First-principles data

Formula & Symmetry & Case & Theory & Remark & Result \\
\hline
Ta2VC3 & Immm & (001) surface, 9.2 Å film & GGA-PBEsol & - & work function Φ 4.0 eV \\
Ti$_{2}$P & #189 & neutral missing Ti atom (11-fold site), calculated in a cell of 27 atoms & GGA-PBE & doubtful & near-Fermi-level density of states (DOS, window half-width ≈ 0.4 eV) 0.702 states/eV per atom \\
GaScN$_{2}$ & #156 & - & DFT-LDA & - & calculated direct band gap 2.311 eV \\
W2SeTe3 & Pm & - & PBE+D3(BJ) & - & near-Fermi-level density of states (DOS, window half-width ≈ 0.4 eV) 0.292 states/eV per atom \\
NaCl-type CdSe & - & (110) face, thickness t = 9.9 Å & r²SCAN & - & work function Φ 5.0 eV \\
Ge$_{5}$Si & #146 & Ga replacing Si (site 2 of 2), 1 of 4 replaced & GGA-PBE & - & calculated HOMO-LUMO gap 0.000 eV \\
TiZrGe$_{2}$Si$_{2}$ & #22 & - & r²SCAN & - & ΔE$_{f}$ -0.4 eV/atom \\
Cu2InGaSe4 & I-4 & Si substituting for Ga, 1 in 4 & PET-OMat-S (machine-learned potential) & - & ΔE$_{sub}$ 1.4 eV \\
ScMgB$_{4}$ & #71 & - & GGA-PBE & - & near-Fermi-level density of states (DOS, window half-width ≈ 0.4 eV) 0.202 states/eV per atom; Voigt–Reuss–Hill shear modulus 157.6 GPa; Young's modulus (Voigt–Reuss–Hill average) 361.2 GPa; highest phonon frequency at q = 0 for the cell used in the calculation 773.9 1/cm; direction-averaged ω$_{p}$ 3.491 eV; ρ × λ (directional average) 22.13 10⁻¹⁶ Ω m² \\
Ni3Sn & P63/mmc & As substituting for Sn, 1 in 6 & GGA-PBEsol & - & unit cell dimension a 5.195 angstrom; cell length c 4.179 angstrom; mean distance between the dopant and its 12 nearest neighbours 2.551 angstrom; relative change in volume per atom -1.718 % \\
TiHfSi$_{4}$ & #22 & Ta replacing Hf, 1 of 6 replaced & r²SCAN & - & near-Fermi-level density of states (DOS, window half-width ≈ 0.4 eV) 0.291 states/eV per atom \\
B20 BeAu & - & (001) face, thickness t = 9.3 Å & GGA-PBE & - & near-Fermi-level density of states (DOS, window half-width ≈ 0.2 eV) 0.259 states/eV per atom \\
InAl$_{3}$Sb$_{4}$ & #215 & - & MACE-MPA-0 (machine-learned potential) & - & mean atomic volume 31 A^3/atom \\
CuPt-ordered In$_{2}$AsSb & - & (11$\bar{2}$0) face, thickness t = 8.9 Å & r²SCAN & doubtful: it includes the strain energy of another functional's geometry & surface energy per unit area 0.4 J/m^2 \\
chalcopyrite GaCuSe$_{2}$ & - & Mn replacing Cu, (001)-oriented, in-plane biaxial strain of -1.6%, 1 of 8 sites doped & GGA-PBEsol & - & net magnetic moment of the simulation cell (spin only) 4.075 Bohr magnetons; maximum spin magnetic moment on a single atom 3.597 Bohr magnetons \\
Sb2SeTe2 & P1 & - & PBE+D3(BJ) & - & unit cell dimension a 4.190 angstrom; cell parameter along the b axis 7.257 angstrom; cell length c 10.08 angstrom \\
Mg2GeZnO4 & P2/m & - & MACE-MPA-0 (machine-learned potential) & doubtful: the cell and its end members may not have kept one structure & ΔE$_{mix}$ vs. Cmmm Mg$_{3}$ZnO$_{4}$ and Cmmm Ge$_{3}$ZnO$_{4}$ 67.39 meV/atom \\
TiMnZnPb & Pmm2 & - & GGA-PBEsol & - & mean atomic volume 17 A^3/atom \\
BaCaSb4 & Pm & Ge substituting for Sb (site 4 of 4), 1 in 16 & MACE-MPA-0 (machine-learned potential) & - & ΔE$_{sub}$ 0.2 eV \\
beta-Co & - & (110) face, thickness t = 7.3 Å & GGA-PBE & doubtful & nearest-neighbor distance averaged over all atoms 2.340 angstrom; vertical distance between the film's topmost and bottommost nuclei 5.873 angstrom; minimum nearest-neighbour distance 2.320 angstrom \\
Si$_{6}$As$_{5}$P & - & free-standing 2D crystal & DFT-LDA & - & calculated energy band gap 1.4 eV \\
AlCuSe$_{2}$ & #38 & In replacing Al, 1 of 9 replaced & rev-vdW-DF2 & - & near-Fermi-level density of states (DOS, window half-width ≈ 0.4 eV) 0.206 states/eV per atom \\
SnHfSe$_{4}$ & #164 & Sb replacing Sn, 1 of 4 replaced & SevenNet-l3i5+D3(BJ) (machine-learned potential) & - & ΔE$_{sub}$ 0.6 eV \\
PtS$_{2}$ & #164 & neutral missing S atom, 27-atom cell, S-rich growth conditions & PBE+D3(BJ) & - & defect formation enthalpy ΔH$_{f}$ 2.2 eV \\